We ran PBEsol on Si: the Si(001) surface with 1 Ge and 2 Si added, structure 4d9f92 and found that its E_rel (start = 0) is -0.26 eV.